DFT results

Ru(CH$_3$)Cl(CO)$_3$(a) → RuCl(CO)$_3$(a) + CH$_3$(a) on the ruthenium (0001) surface was studied in RPBE//rev-vdW-DF2 (remark: no saddle, as the path falls straight to the products), where its maximum energy along the proposed reaction path, relative to the adsorbed reactant equals 0.26 eV.
Mo(CH$_2$CHCHCH$_2$)$_3$(a) → Mo(CH$_2$CHCHCH$_2$)$_2$(a) + CH$_2$CHCHCH$_2$(a) on the molybdenum (110) surface was studied in RPBE//rev-vdW-DF2 (remark: the barrier may be far too high, as the path may not begin at the reactant's lowest pose; no saddle, as the path falls straight to the products), where its maximum energy along the proposed reaction path, relative to the adsorbed reactant equals 0.89 eV and its highest energy on the proposed pathway, relative to the vapour-phase reactant equals -2.07 eV.
Within r²SCAN+rVV10//rev-vdW-DF2, the reaction CH2C* → CH2* + C* on Si-terminated hexagonal MoSi2(10-11) (remark: the same calculation in rev-vdW-DF2 missed its lab check; no saddle was found on the path) is found to have a maximum energy along the proposed reaction path, relative to the adsorbed reactant of 1.59 eV.
Within optB88-vdW//rev-vdW-DF2, the reaction Zn(Me-amd)* → Zn* + Me-amd* on Ir(111) (Me-amd: N,N'-dimethylacetamidinate) (remark: the same calculation in rev-vdW-DF2 missed its lab check; no saddle was found on the path) is found to have a maximum energy along the proposed reaction path, relative to the adsorbed reactant of 0.00 eV.